Crystal & Symmetry & Case & Theory & Remark & Result & expt. \\
\hline
the reaction (Cp)* → cyclo[CCHCHCHCH]* + H* on Rh(111) precovered with 4.0 CO per nm² & - & 1.01 nm² cell & RPBE//rev-vdW-DF2 & - & activation energy (E$_{a}$) relative to the adsorbed reactant state 1.31 eV; reverse barrier referenced to the products adsorbed separately 0.46 eV; ΔΔE_TS (covered − clean, each vs. gas phase) 0.06 eV & - \\
freestanding (001)-oriented HfO$_{2}$ thin film 6 cation layers thick, cut from the ferroelectric orthorhombic Pca2_1 phase & - & polar axis ∥ c, 1×2 cell (52 Å²), OH⁻ adsorption on the (+) face and H⁺ adsorption on the (−) face, 3 each per cell & HSE06 on r2SCAN+rVV10 geometries & not checked against measurements; sensitive to the arrangement of H; the k-mesh can miss a band edge & IP of the P+ surface 7.96 eV; VBM depth below the vacuum level of the negative polar face 7.17 eV; E$_{ea}$ (positively polarised face) 2.51 eV; EA of the negatively polarized surface 1.72 eV; calculated band gap (counting any surface states) 5.45 eV & - \\
interstitial O in non-crystalline InGaZnO$_{4}$ & - & charge -2, as an oxide ion, with O bonded to Ga at 1.85 Å, Ga at 1.88 Å, Zn at 1.97 Å & r2SCAN & a learned potential made the glass & highest local vibrational mode frequency of the defect (harmonic, frozen host) 638 1/cm; q$_{Bader}$ of that O -1.32 e & - \\
the second transition state in the aqueous cleavage of the Si-H bond of Si(OH)-H on an edge of a ten-atom cage cut from silicon and capped with H, as on a (100) face (a cluster model of silicon) by OH⁻ & - & 3 further explicit waters, etchant at 1 mol/L, associative path; at this point: Si-H breaks and 2 H transfers & B3LYP-D4/C-PCM & - & Si–H(leaving group) distance 2.465 Å; modulus of the imaginary frequency ω$_{i}$ 322 1/cm & - \\
the gas-phase reaction Si(nPr)Cl3 + H2O → Si(nPr)Cl2(OH) + HCl & - & - & PBE0-D3(BJ) & not checked against measurements; the barrier from the reactants' complex may be much higher & ΔH‡ (298 K), one step, relative to separated reactants 70.2 kJ mol⁻¹; activation entropy at 298 K and 1 bar for a single step, relative to separated reactants -159 J/(mol K) & - \\
In-Ga-Zn oxide (amorphous, 1:3:6 metal atomic ratio) & - & O atom (bonded to 1 In, 1 Ga and 2 Zn; 2.66 Å from the defect) at an O vacancy holding two H (charge 0; as two H on metals; the missing O was bonded to 1 Ga and 3 Zn; nearest metals Ga at 1.9 Å, Zn at 2.0 Å, Zn at 2.0 Å, Zn at 2.3 Å and Ga at 3.4 Å) & HSE06 on r2SCAN geometries & such values missed their lab check; a learned potential made the glass & ¹⁷O quadrupole coupling C_Q (eQV_zz/h) 3.77 MHz & - \\
oxidation of the In–As bond in the InAs cluster model In(OH)$_{2}$(H$_{2}$O)-AsH$_{2}$ by Br$_{2}$ in aqueous solution & - & explicit solvation by 3 extra waters, 1 molar etchant, oxidation in more than one elementary step & LC-ωPBE-D3(BJ)/SMD//B3LYP-D4 & this method missed its lab check; the change with temperature is unreliable; another path, with a much lower barrier, may be taken instead; rough, as its top isn't a saddle; the metal has fewer neighbors than in many solids, so may react far more easily than its film; the metal may hold too few waters; ωB97M-V's barriers on metals are below measured ones & per-bond log10 TST rate (rate in s⁻¹) for 1 M etchant at T = 80 °C 9.0 & - \\
clean TiO$_{2}$(110) (rutile) & - & reaction Ti(CH3COO)* + CH3COOH(g) → Ti(CH3COO)2* + H* (on O) at a top Ti atom (originally bonded to 5 O), 1.15 nm² supercell & HSE06-D3(BJ)//r2SCAN+rVV10 & not checked against measurements; a state may be metastable; sensitive to the slab's thickness & reaction energy ΔE for taking up the ligand -0.71 eV & - \\
NH$_{2}$/NH$_{3}$-terminated AlN(0001), with NH$_{2}$ on 3/4 and NH$_{3}$ on 1/4 of the topmost Al atoms & - & reaction Ru(C6H6)(chd) → Ru(C6H6)* + chd (Ru(C6H6)(chd) = (benzene)(1,3-cyclohexadiene)ruthenium), 1.00 nm² periodic slab, gas held at 10 Pa & transition-state theory on HSE06-D3(BJ)//r2SCAN+rVV10 & r2SCAN+rVV10 missed its lab check on sticking probabilities; a lower path may exist; a spin crossing wasn't calculated; the path was followed in a higher electronic state; the polar slab has an unscreened field & log₁₀ of the net reaction rate per surface site (s⁻¹) at 150 °C, side reactions ignored -22.6; log₁₀ of the net reaction rate per surface site (s⁻¹) at 250 °C, side reactions ignored -18.1; log₁₀ of the net reaction rate per surface site (s⁻¹) at 350 °C, side reactions ignored -15.0; log₁₀ of the net reaction rate per surface site (s⁻¹) at 450 °C, side reactions ignored -12.7 & - \\
2H-S$_{2}$W & - & interstitial Ta atom ($\mathrm{Ta_{i}}$) & DD-RSH-CAM & a lower state may be missing; spin-orbit coupling matters here, and is left out; less sure for a partly filled d or f shell; this method missed its lab check & (2+/0) transition level above the valence band 1.20 eV; (2+/0) transition level below the conduction band 0.42 eV; (0/−) acceptor level above the valence band 1.49 eV; (0/−) acceptor level below the conduction band 0.13 eV & - \\
NiAs-type ScTe & P63/mmc & - & r2SCAN & without dispersion, so weakly bound layers or chains may lie too far apart & unit-cell edge length a 4.155 Å; unit-cell parameter c 6.878 Å & a = 4.12, c = 6.748 Å (NiAs type) \\
germanium Ge-Ge bond oxidation (aqueous, oxidizer H$_{2}$O$_{2}$, cluster model GeH(OH)$_{2}$-GeH$_{3}$) & - & explicit solvation by 3 extra waters, 1 molar etchant, oxidation in more than one elementary step & r2SCAN-D4/SMD//B3LYP-D4 & this method missed its lab check; a lower path may exist; ωB97M-V's barriers for Ge and SiGe are far above those from measured etch rates & Gibbs free energy barrier at 25 °C (largest rise from the reactants or any preceding minimum) 91.5 kJ mol⁻¹; per-bond log10 TST rate (rate in s⁻¹) for 1 M etchant at T = 25 °C -3.2 & - \\
cyclo[CH(O)CH$_{2}$CH$_{2}$CHCHCH]* + * → cyclo[CCH(O)CH$_{2}$CH$_{2}$CHCH]* + H* over Ru(10$\bar{1}$1) & - & - & r2SCAN+rVV10//rev-vdW-DF2 & not checked against measurements & energy change of the surface reaction, each species adsorbed on its own -0.35 eV & - \\
zinc-blende InP & F$\bar{4}$3m, No. 216 & substitutional H on the P site ($\mathrm{H_{P}}$), 1×10²⁰ cm⁻³ neutral defects, hydrogen relaxed off-site into a vacancy–interstitial-like configuration & PBEsol (partly with r2SCAN force constants) + T-matrix and Boltzmann transport & the same calculation in r2SCAN missed its lab check & average phonon-defect scattering rate at 0.5 THz 0.20 ns⁻¹; average phonon-defect scattering rate at 1 THz 7.4 ns⁻¹; average phonon-defect scattering rate at 1.5 THz 63 ns⁻¹; average phonon-defect scattering rate at 2 THz 68 ns⁻¹; average phonon-defect scattering rate at 3 THz 110 ns⁻¹ & - \\
In-Ga-Zn oxide (amorphous, 5:1:6 metal atomic ratio) & - & O atom (bonded to 1 In and 2 Zn; 3.39 Å from the defect) at an O vacancy holding two H (charge 0; as two H on metals; the missing O was bonded to 2 In and 1 Ga; nearest metals Ga at 1.8 Å, In at 2.1 Å, Zn at 3.0 Å, In at 3.2 Å and Zn at 3.4 Å) & r2SCAN & not checked against measurements; a learned potential made the glass; includes a lasting rearrangement of the glass; with the core hole its sign may differ & O 1s binding energy shift in the initial-state approximation, relative to the O mean in the pristine film -0.17 eV; O 1s binding energy shift in the initial-state approximation, relative to the same atom without the defect -0.04 eV & - \\
one Pd atom on free-standing monolayer 1H-MoS2 with Re in place of one Mo & - & - & HSE06+rVV10 on r2SCAN+rVV10 geometries & the same calculation in r2SCAN+rVV10 missed its lab check & maximum binding energy over all sites, relative to the free atom (positive = bound) 2.17 eV; transition-state energy for penetration relative to the free atom 2.34 eV; energy of the lowest-energy site referenced to the adatom on the pristine sheet -0.02 eV; energy change from an adatom on the pristine sheet to the transition state for crossing the sheet 4.49 eV & - \\
MoO(NH$_{3}$)(OH)* → MoO$_{2}$(NH$_{3}$)* + H* on the Mo/N-terminated β-Mo$_{2}$N(001) surface & - & - & harmonic transition-state theory on r2SCAN+rVV10//rev-vdW-DF2 & the same calculation in rev-vdW-DF2 missed its lab check on barriers & log10 of the forward rate constant in s⁻¹ at 200 °C 5.5; log10 of the forward rate constant in s⁻¹ at 300 °C 6.8; log10 of the forward rate constant in s⁻¹ at 400 °C 7.7; common logarithm of the rate constant of the back reaction in s⁻¹ per site, at 300 °C and unit coverages 0.4 & - \\
the Cu vacancy on Al-terminated C2/m CuAl(110) & - & ideal cut, lowest-energy termination, cell with β = 125° & r2SCAN + transition-state theory with r2SCAN vibrations & this method missed its lab check on pure metals' adatoms; its lowest form is Al vacancy plus Al on Cu's site; a lower path may exist; a lower form of the defect may exist; may depend on the cell's size; this ideal face wouldn't be stable in equilibrium; the path runs obliquely to this direction & log₁₀(D$_{⊥}$ / cm² s⁻¹) of the defect at 300 °C, perpendicular to [1$\bar{1}$0] -13.0 & - \\
Hf$_{0.5}$Zr$_{0.5}$O$_{2}$ (polar orthorhombic Pca2₁) doped with Gd on 12.5% of the cation sublattice and charge-balanced by vacancies on 3.12% of O sites & - & single-domain (111) epitaxial film at -2% in-plane biaxial strain, single Hf$_{14}$Zr$_{14}$Gd$_{4}$O$_{62}$ SQS, 1 ∥ long axis, 3 ∥ polarization defined relative to the fluorite phase & r2SCAN & not checked against measurements & elastic stiffness constant C$_{11}$ 363 GPa; elastic stiffness constant C$_{22}$ 390 GPa; elastic stiffness constant C$_{33}$ 393 GPa; elastic stiffness constant C$_{23}$ 142 GPa; elastic stiffness constant C$_{13}$ 132 GPa; elastic stiffness constant C$_{12}$ 155 GPa & - \\
the gas-phase dissociative electron attachment e⁻ + LuOCl → LuO + Cl⁻ & - & - & B2GP-PLYP-D3(BJ)//ωB97X-D3(BJ) & not checked against measurements & thermochemical threshold at 0 K 0.84 eV & - \\
the gas-phase abstraction NbH3Cp2 + OH → NbH2Cp2 + H2O & - & - & collision theory for hard spheres 5 Å across & not checked against measurements; no saddle was found, and the real rate may be far lower & log10 rate constant (upper bound, cm3 molecule-1 s-1, 100 °C, high-P limit) -9.3; log10 rate constant (upper bound, cm3 molecule-1 s-1, 200 °C, high-P limit) -9.2; log10 rate constant (upper bound, cm3 molecule-1 s-1, 300 °C, high-P limit) -9.2; log10 rate constant (upper bound, cm3 molecule-1 s-1, 400 °C, high-P limit) -9.1 & - \\
NO* → N* + O* on the Si-terminated (011) facet of RhSi (MnP structure type, axes b < a < c) & - & - & rev-vdW-DF2 & not checked against measurements & energy change of the surface reaction, each species adsorbed on its own -1.12 eV & - \\
B at the coincidence interface of W(001) with TiN(001) & - & one solute atom per 0.80 nm², matched at 8:9 surface cells, rotated by 45°, TiN strained by -0.2% and -0.2% & RPBE & the same calculation in r2SCAN missed its lab check; an idealized interface, with no sites tried inside the TiN & Rice-Wang strengthening energy per solute atom (positive = strengthening, negative = embrittling), solute remaining on the W surface 0.03 eV & - \\
solid Sn(C7H15N2O)2 (C7H15N2O has SMILES CN(C)C([O-])=NC(C)(C)C) & - & molecular solid, space group: P$\bar{1}$, formula units per primitive cell: 2 & r2SCAN-D4//rev-vdW-DF2 & the same calculation in rev-vdW-DF2 missed its lab check on differences between like compounds; melting and decomposition are ignored; this method overstates metal-organics' vapor pressures, on average over tenfold & log10 of the vapor pressure in Pa at 25 °C -1.0; log10 of the vapor pressure in Pa at 75 °C 1.7; log10 of the vapor pressure in Pa at 125 °C 3.7; log10 of the vapor pressure in Pa at 175 °C 5.3; temperature giving 1 Torr saturation vapor pressure over the solid 357 K & - \\